Simulation summary

With HSE06 ΔSCF on r²SCAN+rVV10 geometries, we obtain for a surface As atom (bonded to 3 Ga, and to In of the adsorbate; 0.2 Å below the adsorbate-free surface's top heavy atom) beside reacted InMe3 (split into C2H6In (on As) and CH3 (on Ga)) on clean (110) surface of GaAs (adsorbate coverage of 0.74 per nm²) (remark: its lab check passed, but had no case like this; its calibration, in a metal, may not carry over; other products may be lower) a core-level As 3d5/2 binding energy (from the vacuum level of the adsorbate-free surface, calibrated to one measured line) of 45.83 eV.
Calculations on an As atom (bonded to 3 H, and to Ti of the surface) of intact adsorbed AsH3 on bare C54-TiSi2(001) (coverage 0.64 per nm²) with PBEsol ΔSCF on r²SCAN+rVV10 geometries (remark: its lab check passed, but had no case like this; the thin slab distorts; the surface is metastable, as it has a lower form; its calibration, in a metal, may not carry over; at best metastable, as a reacted form is lower) yield a core-level As 3d5/2 binding energy (from the Fermi level, calibrated to one measured line) of 42.88 eV.
With RPBE ΔSCF on r²SCAN+rVV10 geometries, we obtain for an As atom (in AsH; bonded to H, and to 2 Ni and 2 Al of the surface) of reacted AsH3 (split into AsH (on Al and Ni) and 2 × H (on Ni)) on clean (110) surface of NiAl (adsorbate coverage of 1.08 per nm²) (remark: its lab check passed, but had no case like this; its calibration, in a metal, may not carry over; other products may be lower) a core-level As 3d5/2 binding energy (from the Fermi level, calibrated to one measured line) of 41.05 eV.
With r²SCAN ΔSCF on r²SCAN+rVV10 geometries, we obtain for an As atom (bonded to 3 H, and to Ru of the surface) of intact adsorbed AsH3 on Ru(0001)-(2×2) with 0.25 ML of O in hcp sites (adsorbate coverage of 0.99 per nm²) (remark: its lab check passed, but had no case like this; its calibration, in a metal, may not carry over; at best metastable, as a reacted form is lower) a core-level As 3d5/2 binding energy (from the Fermi level, calibrated to one measured line) of 42.36 eV.
With r²SCAN ΔSCF on r²SCAN+rVV10 geometries, we obtain for a surface As atom (bonded to Ga and 2 In; level with the surface's top heavy atom; one of 3 alike) of clean (110) surface of In0.5Ga0.5As (remark: its lab check passed, but had no case like this; the alloy is an ordered stand-in; its calibration, in a metal, may not carry over) a core-level As 3d5/2 binding energy (from the vacuum level, calibrated to one measured line) of 45.30 eV.